First-principles data

Compound  Symmetry  Method  Static dielectric constant κ  experiment
half-Heusler VCoGe  -  DFT-r2SCAN  40  -
Au1 Ga1 Se2  P42/m  r2SCAN and r2SCAN+rVV10  7  -
Ag2PtF6  R-3  r2SCAN and r2SCAN+rVV10  6  -
lanthanum formate  R3m  DFT-r2SCAN  7  -
Li2 O2 Pd1  Immm  DFT-r2SCAN  10  -
Al1 Ga2 Te3  C2/m  r2SCAN and r2SCAN+rVV10  10  -
Ca3Si9B36C  R3m  DFT-r2SCAN  11  -
I6 K2 O18 Ti1  R-3  DFT-r2SCAN  20  -
lanthanum oxide  R-3c  DFT-r2SCAN  22  La2O3 (hexagonal, P-3m1): static permittivity 30
magnesium telluride  R3m  r2SCAN and r2SCAN+rVV10  7  MgTe (β, wurtzite, P63mc): static permittivity 6.1
Ge1 K1 Li3 O4  P-1  DFT-r2SCAN  8  -
Ca3Al2P4  Pnnm  DFT-r2SCAN  14  -
keutschite (AgCu2AsS4)  -  DFT-r2SCAN  14  -
F1 Mn1 P1 Sr1  P4/nmm  r2SCAN and HSE06  12  -
H8 Ir1 O8 Sr2  P21/c  r2SCAN and HSE06  8  -
Ga1 La1 O1 S2  Pca21  DFT-r2SCAN  14  -